Computed values

GGA-PBEsol predicts that Au1 Mg3 N1 (Pm-3m) has an E<sub>form</sub> of -0.61 eV atom⁻¹.

rVV10 gives Cd1 I6 Mg2 (C2/m) an E<sub>form</sub> of -1.24 eV atom⁻¹.

HSE gives Mo5 W3 (Cmmm) (remark: doubtful: it includes the strain energy of another functional's geometry) an E<sub>form</sub> of 0.00 eV atom⁻¹.

SG4 predicts that Bi3 Ga2 In1 (I-4m2) has an E<sub>form</sub> of 0.11 eV atom⁻¹.